With DFT-r2SCAN, we obtain for the F atom occupying a grain-boundary interstice in hcp Ru, asymmetric 70° boundary, (10 -6 -4 1)/(8 -6 -2 -9) (position 57 in the MLIP stability order of 79 sites (most stable = 1), coverage of 0.99 solute atoms per nm²) (remark: it moved off that site as it relaxed) a smallest distance between an fluorine atom and any ruthenium atom of 2.04 angstrom, a Bader charge on the fluorine solute of -0.72 e and a fluorine solute atomic volume from Voronoi tessellation of 12.4 Å3.